Calculations on a surface Hf atom (bonded to 6 O, and to O of the adsorbate; 3.2 Å below the adsorbate-free surface's top heavy atom) beside intact adsorbed SiMe3(OMe) on amorphous HfO2 with 6.7 OH per nm² (coverage 0.84 per nm²) with r²SCAN ΔSCF on r²SCAN+rVV10 geometries (remark: its lab check passed, but had no case like this; one small patch, and a learned potential made the glass; less sure for a transition metal in a compound) yield a Hf 4f7/2 binding energy shift relative to the substrate peak of 0.29 eV, a Hf 4f7/2 initial-state shift vs. the substrate line of 0.21 eV and a Hf 4f7/2 final-state shift vs. the substrate line of 0.08 eV.